1. monoclinic As2Se3 (P21/c), interstitial O, with the pure elements as reservoirs: r²SCAN+rVV10 with HSE06 band edges (remark: a lower state may be missing; not checked against measurements) formation energy with the Fermi level at midgap -0.68 eV, favored charge state for the Fermi level at the gap center 0.00 e